Simulation summary

F at the Σ9 (221)[1-10] symmetric tilt grain boundary in fcc Ir, one solute atom per 0.89 nm²; r²SCAN (remark: this method missed its lab check); segregation energy from a substitutional site in bulk Ir (negative if bound) (most stable site) -1.78 eV